{"compound": "SrMg2Al2N4", "space_group": "Cm", "method": "r²SCAN", "C46 [GPa]": -0.6}
{"compound": "CuS3O9", "space_group": "Cc", "method": "r2SCAN and HSE06", "C46 [GPa]": -0.1}
{"compound": "Na(H3PO4)(HSO4)", "space_group": "P21", "method": "r2SCAN+rVV10 and r2SCAN", "C11 [GPa]": 46.7, "C12 [GPa]": 28.0, "C13 [GPa]": 19.2, "C22 [GPa]": 46.7, "C23 [GPa]": 21.9, "C33 [GPa]": 38.7}
{"compound": "Zn3MoN4", "space_group": "Pmn21", "method": "r²SCAN", "C11 [GPa]": 252, "C12 [GPa]": 124, "C13 [GPa]": 107, "C22 [GPa]": 249, "C23 [GPa]": 106, "C33 [GPa]": 273}
{"compound": "GaSi3C3N", "space_group": "Pm", "method": "r²SCAN", "C44 [GPa]": 180, "C55 [GPa]": 146, "C66 [GPa]": 146, "C15 [GPa]": 2.1, "C25 [GPa]": -2.0, "C35 [GPa]": 4.0}
{"compound": "Na5Tb4Si4O16F", "space_group": "I-4", "method": "r²SCAN", "C11 [GPa]": 182, "C12 [GPa]": 86.3, "C13 [GPa]": 76.4, "C33 [GPa]": 216, "C44 [GPa]": 55.8, "C66 [GPa]": 48.6}
{"compound": "InAlP2", "space_group": "P-4m2", "method": "r²SCAN", "C11 [GPa]": 145, "C12 [GPa]": 33.8, "C13 [GPa]": 60.4, "C33 [GPa]": 114, "C44 [GPa]": 54.1, "C66 [GPa]": 28.4}
{"compound": "Cu2ZnSiTe2Se2", "space_group": "C2", "method": "r²SCAN", "C11 [GPa]": 102, "C12 [GPa]": 50.6, "C13 [GPa]": 38.3, "C22 [GPa]": 88.5, "C23 [GPa]": 50.9, "C33 [GPa]": 100}
{"compound": "In2S3", "space_group": "Cc", "method": "r2SCAN+rVV10 and r2SCAN", "C11 [GPa]": 51.3, "C12 [GPa]": 19.9, "C13 [GPa]": 16.6, "C22 [GPa]": 47.8, "C23 [GPa]": 10.5, "C33 [GPa]": 71.1}
{"compound": "BaAu2SnSe4", "space_group": "I222", "method": "r2SCAN+rVV10 and r2SCAN", "C11 [GPa]": 68.2, "C12 [GPa]": 33.3, "C13 [GPa]": 19.4, "C22 [GPa]": 36.8, "C23 [GPa]": 24.1, "C33 [GPa]": 42.3}
{"compound": "Ag2CdSiTeSe3", "space_group": "Cm", "method": "r2SCAN+rVV10 and r2SCAN", "C46 [GPa]": 0.1}
{"compound": "CuBe2GaTe4", "space_group": "I-42m", "method": "r2SCAN+rVV10 and r2SCAN", "C11 [GPa]": 91.1, "C12 [GPa]": 43.7, "C13 [GPa]": 44.3, "C33 [GPa]": 91.7, "C44 [GPa]": 44.3, "C66 [GPa]": 43.8}
{"compound": "SnV4S8", "space_group": "F-43m", "method": "r2SCAN+U and PBEsol+U", "C11 [GPa]": 88.7, "C12 [GPa]": 43.5, "C13 [GPa]": 35.6, "C22 [GPa]": 89.5, "C23 [GPa]": 38.5, "C33 [GPa]": 93.9}
{"compound": "MgZnSe2", "space_group": "R3m", "method": "r2SCAN+rVV10 and r2SCAN", "C11 [GPa]": 93.5, "C12 [GPa]": 42.5, "C13 [GPa]": 37.1, "C33 [GPa]": 103, "C44 [GPa]": 17.7, "C14 [GPa]": -8.0}
{"compound": "AgPtPS2", "space_group": "Cmc21", "method": "r²SCAN", "C44 [GPa]": 11.1, "C55 [GPa]": 42.5, "C66 [GPa]": 28.8}
{"compound": "Sr2MnHfS5", "space_group": "Cmc21", "method": "r2SCAN and PBEsol+U", "C11 [GPa]": 114, "C12 [GPa]": 26.6, "C13 [GPa]": 24.8, "C22 [GPa]": 79.0, "C23 [GPa]": 33.6, "C33 [GPa]": 48.7}
{"compound": "C12H24Br2CaN6O7", "space_group": "C2", "method": "r2SCAN+rVV10 and r2SCAN", "C46 [GPa]": -2.1}
{"compound": "CsTmSiS4", "space_group": "P212121", "method": "r2SCAN+rVV10 and r2SCAN", "C44 [GPa]": 12.0, "C55 [GPa]": 6.6, "C66 [GPa]": 17.9}
{"compound": "MgGa2S4", "space_group": "I-4", "method": "r²SCAN", "C16 [GPa]": -2.7}
{"compound": "Ag2GeSe2S", "space_group": "Cmc21", "method": "r2SCAN+rVV10 and r2SCAN", "C44 [GPa]": 10.4, "C55 [GPa]": 13.7, "C66 [GPa]": 11.2}
{"compound": "AgNi2RuO6", "space_group": "R3", "method": "r2SCAN+U and HSE06", "C15 [GPa]": 1.7}
{"compound": "GeNb2O6", "space_group": "Cc", "method": "r²SCAN", "C11 [GPa]": 195, "C12 [GPa]": 79.2, "C13 [GPa]": 57.4, "C22 [GPa]": 199, "C23 [GPa]": 83.4, "C33 [GPa]": 188}
{"compound": "Na3Eu(CO3)3", "space_group": "Ama2", "method": "r2SCAN and HSE06", "C44 [GPa]": 33.2, "C55 [GPa]": 27.3, "C66 [GPa]": 26.8}
{"compound": "CsNa2Be6(BO3)5", "space_group": "C2", "method": "r²SCAN", "C44 [GPa]": 68.4, "C55 [GPa]": 61.3, "C66 [GPa]": 17.8, "C15 [GPa]": -14.4, "C25 [GPa]": 8.0, "C35 [GPa]": 37.5}